DFT results

r2SCAN on HSE06 geometries run on β-silicon nitride [P6₃/m, No. 176], C–C defect pair (C_Si–C_Si), charge +1, spin 1/2, about Cs symmetry, nucleus: Si with 4 N at 1.71 to 1.77 Å, 3.95 Å from the atom with the most spin, mean of 2 alike (remark: the isotropic part lacks core polarization) finished: isotropic hyperfine constant a(²⁹Si) = -3.22 MHz, silicon-29 dipolar hyperfine coupling constant (A∥ − A_iso)/2 = -0.78 MHz
DD-PBE0 on HSE06 geometries run on 4H-silicon carbide, P–vacancy defect pair (P_Si–V_C), 4H polytype, charge +2, spin 1/2, on the quasi-cubic site of C and the quasi-cubic site of Si, about C3v symmetry, nucleus: Si with 4 C at 1.87 to 1.93 Å, 3.05 Å from the atom with the most spin, mean of 3 alike (remark: the isotropic part lacks core polarization) finished: isotropic hyperfine constant a(²⁹Si) = -23.3 MHz, silicon-29 dipolar hyperfine coupling constant (A∥ − A_iso)/2 = -3.77 MHz
PBEsol on HSE06 geometries run on silicon, N–Pt defect pair (N_Si–Pt_Si), charge 0, spin 1/2, about C1 symmetry, nucleus: Si with 4 Si at 2.35 to 2.37 Å, 5.96 Å from the atom with the most spin (remark: this charge is never the stable one; the isotropic part lacks core polarization) finished: isotropic hyperfine constant a(²⁹Si) = -25.3 MHz, silicon-29 dipolar hyperfine coupling constant (A∥ − A_iso)/2 = -3.17 MHz
HSE06 run on sinoite (disilicon dinitride oxide), F–vacancy defect pair (F_O–V_Si), charge -1, spin 1, about C1 symmetry, nucleus: Si with 1 O at 1.62 Å and 3 N at 1.68 to 1.74 Å, 1.68 Å from the atom with the most spin (remark: the isotropic part lacks core polarization) finished: isotropic hyperfine constant a(²⁹Si) = 15.5 MHz, silicon-29 dipolar hyperfine coupling constant (A∥ − A_iso)/2 = -1.35 MHz
r2SCAN on HSE06 geometries run on low quartz (silica), Ga–H defect pair (Ga_Si–Hᵢ), charge -1, spin 1/2, about C1 symmetry, nucleus: Si with 4 O at 1.57 to 1.63 Å, 3.23 Å from the atom with the most spin (remark: this charge is never the stable one; the isotropic part lacks core polarization) finished: isotropic hyperfine constant a(²⁹Si) = -15.7 MHz, silicon-29 dipolar hyperfine coupling constant (A∥ − A_iso)/2 = -1.39 MHz